[HISS+SOC] HgSnBi2 (110) surface [#225], t_film = 8.1 Å (remark: doubtful): density of states within about 0.2 eV of the Fermi level = 0.499 states/eV per atom
[HSE06] Mg3Y3Cu2Ga [#157], neutral Cu vacancy (V_{Cu}), 27 atoms per supercell, pure elements as reference (remark: doubtful: it includes the strain energy of another functional's geometry): formation energy = 1.16 eV
[r²SCAN] Hf2MoFe3 [#166], neutral Mo-on-Fe antisite (Mo_{Fe}), supercell of 24 atoms (remark: not the ground state): density of states within about 0.4 eV of the Fermi level = 0.684 states/eV per atom, spin polarisation near the Fermi level = 18.67 %, net spin moment of the cell = 19.66 μB, largest spin moment on one atom = 2.404 μB
[HSE06] ZrPtIn2 [#123]: density of states within about 0.4 eV of the Fermi level = 0.352 states/eV per atom
[GGA-PBEsol] Ta4W (100) surface [#87], t_film = 10.9 Å: work function = 4.10 eV
[r²SCAN] Ta4AuC2P [#187], neutral C-on-Au antisite (C_{Au}), supercell of 32 atoms: largest shift of a host atom = 0.123 Å
[LDA] NiAl12 (001) surface [#204], t_film = 11.2 Å: work function = 4.23 eV
[r2SCAN+SOC] InAuAs2 (010) surface [#12], t_film = 7.4 Å: density of states within about 0.2 eV of the Fermi level = 0.398 states/eV per atom
[r²SCAN] YNiCuZn (11-20) surface [#160], t_film = 4.1 Å: mean distance to the nearest neighbour = 2.476 Å, distance between the film's outermost nuclei = 2.333 Å, shortest distance between two atoms = 2.349 Å
[HSE06] K2BaThS4 [#10], neutral Kr interstitial defect (Kr_{i}), 32 atoms per supercell, pure elements as reference (remark: doubtful: it includes the strain energy of another functional's geometry): formation energy = 2.03 eV
[BEEF-vdW] Y2Co12P7 [#174], substitutional Ta impurity at the Y site (Ta_{Y}) (15-fold site), site fraction 1/4 (remark: doubtful: it includes the strain energy of another functional's geometry): substitution energy = 1.72 eV
[revTPSS] Ba3Zr2TaO9 [#164], neutral Zr-on-Ba antisite (Zr_{Ba}) (site 2 of 2), supercell of 30 atoms: density of states within about 0.4 eV of the Fermi level = 0.262 states/eV per atom
[LDA] TiPdNiSn [F-43m], (110) surface, 4.4 Å film: calculated band gap = 0.00 eV
[LDA] Fe4Al3, thin film exposing the (001) face, approx. thickness: 10 Å, orientation: {100} (parent cubic basis), substitution: Si for outermost Al: density of states within about 0.2 eV of the Fermi level = 0.627 states/eV per atom, spin polarisation near the Fermi level = -22.42 %, largest spin moment on one atom = 1.927 μB
[AM05] Sc4BiTe3 [#25]: density of states within about 0.4 eV of the Fermi level = 0.670 states/eV per atom
[HSE06+D3(BJ)] ZrNb2Te6 [#12], two-dimensional crystal, 1-layer slab: work function = 4.83 eV